DFT results

wurtzite GaN, (As_{N}–Fe_{Ga}) defect complex, charge +1, spin 2, about C3v symmetry, nucleus: N with 4 Ga at 1.97 to 2.00 Å, 2.66 Å from the atom with the most spin by DD-PBE0 on HSE06 geometries (remark: may be spin-contaminated) => isotropic ¹⁴N hyperfine coupling a 0.90 MHz, axial ¹⁴N hyperfine coupling b (A∥ = a + 2b) 0.40 MHz, quadrupole coupling eQVzz/h of ¹⁴N 0.28 MHz, net spin on the atom (in its Voronoi cell) 0.019 electrons
wurtzite AlN (P63mc), Fe on Al's site, charge 0, spin 5/2, about C3v symmetry, nucleus: N with 4 Al at 1.89 to 1.90 Å, 3.07 Å from the atom with the most spin by PBEsol on HSE06 geometries => isotropic ¹⁴N hyperfine coupling a 0.26 MHz, axial ¹⁴N hyperfine coupling b (A∥ = a + 2b) 0.25 MHz, quadrupole coupling eQVzz/h of ¹⁴N 0.01 MHz, net spin on the atom (in its Voronoi cell) 0.012 electrons
BN (#216), (Mg_{B}–v_{N}) defect complex, charge +1, spin 1/2, about C3v symmetry, nucleus: N with 4 B at 1.49 to 1.61 Å, 1.49 Å from the atom with the most spin, mean of 6 alike by PBEsol on HSE06 geometries => isotropic ¹⁴N hyperfine coupling a 0.17 MHz, axial ¹⁴N hyperfine coupling b (A∥ = a + 2b) 1.34 MHz, quadrupole coupling eQVzz/h of ¹⁴N -0.77 MHz, net spin on the atom (in its Voronoi cell) 0.020 electrons
θ-Al2O3 (C2/m), F on O's site next to N on O's site, charge -1, spin 1/2, on the O site with 3 Al at a mean 1.83 Å and the O site with 4 Al at a mean 1.93 Å, about C1 symmetry, nucleus: N with 4 Al at 1.81 to 1.91 Å, part of the defect, 4.23 Å from the atom with the most spin by PBEsol on HSE06 geometries (remark: this charge is never the stable one) => isotropic ¹⁴N hyperfine coupling a 4.23 MHz, axial ¹⁴N hyperfine coupling b (A∥ = a + 2b) 0.11 MHz, quadrupole coupling eQVzz/h of ¹⁴N -0.57 MHz, net spin on the atom (in its Voronoi cell) 0.003 electrons
Si2N2O (Cmc21), Sc on Si's site, charge +1, spin 1, about C1 symmetry, nucleus: N with 2 Si at 1.73 Å and 1 Sc at 2.08 Å, 3.0 Å from the atom with the most spin by HSE06 => isotropic ¹⁴N hyperfine coupling a 10.8 MHz, axial ¹⁴N hyperfine coupling b (A∥ = a + 2b) 17.5 MHz, quadrupole coupling eQVzz/h of ¹⁴N 5.36 MHz, field-gradient asymmetry η 0.54, net spin on the atom (in its Voronoi cell) 0.757 electrons, net s spin on the atom (in its PAW sphere) 0.017 electrons
beta-Si₃N₄, (C_{Si}–Hf_{Si}) defect complex, charge -3, spin 1/2, about C1 symmetry, nucleus: N with 1 C at 1.38 Å, 1 Si at 1.70 Å and 1 Hf at 2.03 Å, 1.38 Å from the atom with the most spin by HSE06 => isotropic ¹⁴N hyperfine coupling a -1.80 MHz, axial ¹⁴N hyperfine coupling b (A∥ = a + 2b) 4.85 MHz, quadrupole coupling eQVzz/h of ¹⁴N 2.14 MHz, field-gradient asymmetry η 0.42, net spin on the atom (in its Voronoi cell) 0.120 electrons, net p spin on the atom (in its PAW sphere) 0.046 electrons
alpha-quartz GeO2 (P3121), N on O's site next to N on O's site, charge +1, spin 1/2, about C1 symmetry, nucleus: N with 1 N at 1.35 Å and 2 Ge at 1.92 to 1.96 Å, part of the defect, 1.35 Å from the atom with the most spin by DD-PBE0 on HSE06 geometries => isotropic ¹⁴N hyperfine coupling a 29.1 MHz, axial ¹⁴N hyperfine coupling b (A∥ = a + 2b) 24.3 MHz, quadrupole coupling eQVzz/h of ¹⁴N 3.38 MHz, net spin on the atom (in its Voronoi cell) 0.455 electrons
rutile SnO₂, (N_{O}–N_{O}) defect complex, charge -1, spin 1/2, about Cs symmetry, nucleus: N with 3 Sn at 2.10 to 2.11 Å, part of the defect and with the most spin by r2SCAN on HSE06 geometries (remark: in a test radical the isotropic part was over 25% off the all-electron value) => isotropic ¹⁴N hyperfine coupling a 56.4 MHz, axial ¹⁴N hyperfine coupling b (A∥ = a + 2b) 39.5 MHz
wurtzite ZnO, (Ga_{Zn}–N_{O}) defect complex, charge +1, spin 1/2, about Cs symmetry, nucleus: N with 1 Ga at 1.89 Å and 3 Zn at 1.99 to 2.15 Å, part of the defect and with the most spin by PBEsol on HSE06 geometries => isotropic ¹⁴N hyperfine coupling a 12.7 MHz, axial ¹⁴N hyperfine coupling b (A∥ = a + 2b) 19.8 MHz, quadrupole coupling eQVzz/h of ¹⁴N 2.97 MHz, net spin on the atom (in its Voronoi cell) 0.436 electrons
HfZrO4 (Pc), C on O's site next to N on O's site, polar orthorhombic phase, Hf and Zr in alternate (001) planes, charge 0, spin 1/2, on the O site with 2 Hf and 2 Zr at a mean 2.19 Å and the O site with 2 Hf and 2 Zr at a mean 2.19 Å, about C1 symmetry, nucleus: N with 1 C at 1.43 Å, 2 Zr at 2.15 to 2.17 Å and 2 Hf at 2.41 to 2.56 Å, part of the defect, 1.43 Å from the atom with the most spin by DD-PBE0 on HSE06 geometries => isotropic ¹⁴N hyperfine coupling a 2.73 MHz, axial ¹⁴N hyperfine coupling b (A∥ = a + 2b) 7.97 MHz, net spin on the atom (in its Voronoi cell) 0.164 electrons